First-principles data

formula, symmetry, system, method, remark, result, expt.
Cl6 Ni2 Pb1, "P-31m, no. 162", -, TASK, -, CBM effective mass 2.41 m0, -
La1 Ni4 Sb2, "R-3m, no. 166", -, hybrid DFT (HSE06), -, calculated energy gap 0.0 eV, -
Cd1 Cl3, "C2, no. 5", -, M06-SX, -, calculated minimum vertical band gap 4.653 eV, -
Na1 Nb1 S2, "P-6m2, no. 187", biaxially strained by -1% in the (0001) plane, PET-OMat-S (machine-learned potential), -, strain energy Es 2.101 meV per atom; mean in-plane normal stress in the tension-positive convention -1.857 GPa, -
Cu1 Nb1 O3, "P2₁/c, no. 14", biaxially strained by +1.6% in the (100) plane, hybrid DFT (HSE06), -, absorption edge at α = 10 μm⁻¹ 2.258 eV; reflectance (589 nm) 29.53 %; real part of the complex refractive index at 589 nm 3.369; imaginary part of the refractive index at 589 nm 0.184; real part of the complex refractive index at 193 nm 2.602; imaginary part of the refractive index at 193 nm 1.176, -
Hg1 Se3 Te3 Zn5, "P3m1, no. 156", 0.5 GPa, DFT (r2SCAN), -, length of lattice vector a 4.203 Å; length of lattice vector c 20.77 Å; mass density 5.995 g cm⁻³; average nearest-neighbor distance ⟨dNN⟩ 2.525 Å; shortest bond length from Hg to its first coordination sphere 2.652 Å; longest Hg–X distance (X = first-shell neighbor) 2.788 Å, -
F2 Mn1 S6, "C2/m, no. 12", biaxially strained by -1.2% in the (010) plane, hybrid DFT (HSE06), -, total magnetic moment per atom 0.6 Bohr magnetons per atom, -
C6 Si2 Ta3 W1, "P3m1, no. 156", -, DFT (r2SCAN), -, density of states within about 0.4 eV of the Fermi energy 0.350 states/eV per atom, -
Ge1 Ni3 Te2, "P6₃/mmc, no. 194", -, optB88-vdW, -, calculated energy gap 0.0 eV, -
Sc₂S₃ (scandium sesquisulfide), "Fddd, no. 70", biaxially strained by +2.4% in the (001) plane, DFT (LDA), -, calculated minimum vertical band gap 0.919 eV, unstrained Sc2S3 (Fddd): band gap = 2.8 eV
Cu1 Lu3 Se7 Si1, "P6₃, no. 173", lattice fixed to that of La₃CuSiSe₇, DFT-PBEsol, -, hole effective mass (harmonic mean over directions) 0.918 m0, -
Pb1 S3 Se2 Zn4, "R3m, no. 160", -, DFT-PBEsol, -, ΔEf -0.6 eV atom⁻¹, -
ZrSe3, P21/m, +2% biaxial strain in the (001) plane, r2SCAN+D3(BJ), -, median ħω of optical transitions 4.362 eV; strain energy Es 7.042 meV per atom; mean in-plane normal stress in the tension-positive convention 2.332 GPa, -
ScMnF5, C2/c, -, hybrid DFT (HSE06), doubtful, hole effective mass (harmonic mean over directions) 2.221 m0, -
Co1 Ni1 Si2 W2, "R-3m, no. 166", lattice fixed to that of Ta₂CoNiSi₂, MGGAC, -, density of states within about 0.2 eV of the Fermi energy 0.902 states/eV per atom, -
CaAuIn, Pnma, -, rMS-RPBEl, -, density of states within about 0.4 eV of the Fermi energy 0.430 states/eV per atom, -
S, P3221, "+4.5% biaxial strain in the (11-20) plane, other dimensions held", TASK, -, hole effective mass (harmonic mean over directions) 1.483 m0, -
Nb15 Ti1, "Pm-3m, no. 221", -, r2SCAN+D3(BJ)-ATM, -, density of states within about 0.4 eV of the Fermi energy 1.397 states/eV per atom, -
S1 Se1 Sn1 Zn1, "P6₃mc, no. 186", biaxially strained by -1% in the (0001) plane, rev-vdW-DF2, -, volume per atom 26 Å^3/atom, -
I1 In2 Li1 Te3, "Cm, no. 8", -, HSE12s, -, calculated energy gap 2.0 eV, -
Bi1 Cs1 Te2, "R3m, no. 160", -, DFT (r2SCAN), -, calculated minimum vertical band gap 1.588 eV, -
FeCuSi, Cmcm, at 16 GPa, DFT-PBEsol, -, longest Fe–X distance (X = first-shell neighbor) 2.532 Å; volumetric strain -6.907 %, -
Ga1 Y3 Zn2, "P-3m1, no. 164", -, DFT (LDA), -, density of states within about 0.2 eV of the Fermi energy 0.930 states/eV per atom, -
C₂H₆Cu, "P2₁/c, no. 14", -, HSE06+D3(BJ), -, density of states within about 0.4 eV of the Fermi energy 0.069 states/eV per atom, -
Ti₄GaC₃ MAX phase, -, biaxially strained by +1% in the (0001) plane, DFT (r2SCAN), -, density of states within about 0.4 eV of the Fermi energy 0.242 states/eV per atom; strain energy Es 3.297 meV per atom; mean in-plane normal stress in the tension-positive convention 4.447 GPa, -
Cr1 Ir1 Mn2, "Fm-3m, no. 225", -, PET-OMat-S (machine-learned potential), without LO-TO splitting, highest Γ-point phonon frequency 219 cm^-1, -
Fe5 Sc4 Zr1, "P4/mmm, no. 123", -, hybrid DFT (HSE06), doubtful: it relaxed to a cell whose proportions differ from the given one's by over 8%, volume per atom 19 Å^3/atom, -
MnIrO4, P2/m, -2% biaxial strain in the (100) plane, DFT (LDA), -, total magnetic moment per atom 0.4 Bohr magnetons per atom, -
Hf2Te, C2/m, +2% biaxial strain in the (001) plane, DFT (r2SCAN), -, density of states within about 0.4 eV of the Fermi energy 0.662 states/eV per atom; strain energy Es 9.487 meV per atom; mean in-plane normal stress in the tension-positive convention 3.051 GPa, -
shandite-type Rh₃Pb₂S₂, -, biaxially strained by -0.8% in the (0001) plane, optB88-vdW, -, calculated energy gap 0.0 eV, -
Mn1 S4 Si1 Tl2, "I-42m, no. 121", lattice fixed to that of Tl₂MnSiSe₄, DFT (r2SCAN), -, calculated energy gap 0.9 eV, -
Ag1 La1 Pb1, "P6₃mc, no. 186", -, OFR2, -, ΔEf -0.6 eV atom⁻¹, -